Simulation summary

[PBEsol] Ge2Mn2Tm (space group #139), (110) biaxial strain, ε = -1.5%: strain normal to the (110) plane = 0.814 %
[r2SCAN] In3Rh (space group #136), (110) biaxial strain, ε = +0.75%: strain normal to the (110) plane = -0.497 %
[HSE06] Cd2Pb2S5Sn (space group #107), (110) biaxial strain, ε = +0.5%: strain normal to the (110) plane = -0.124 %
[HSE06] Br5Cs2HfI (space group #107), (110) biaxial strain, ε = +2%: strain normal to the (110) plane = -1.840 %
[HSE06] zirconium silicate (ZrSiO4) (space group #141), (110) biaxial strain, ε = +2%: strain normal to the (110) plane = -2.363 %
[r2SCAN] BCaNPd (space group #129), (110) biaxial strain, ε = +3%: strain normal to the (110) plane = -1.321 %
[r2SCAN] Au3Mg4 (space group I4/mmm), +2.4% biaxial strain in the (110) plane: strain normal to the (110) plane = -1.257 %
[HSE06] As2BiCd4K4Sb (space group #107), (110) biaxial strain, ε = -2.4%: strain normal to the (110) plane = 1.118 %
[r2SCAN] ZrAl3-type InPd3 (space group #139), (110) biaxial strain, ε = -1%: strain normal to the (110) plane = 1.204 %
[r2SCAN] GeIr8 (space group #139), (110) biaxial strain, ε = +3%: strain normal to the (110) plane = -3.591 %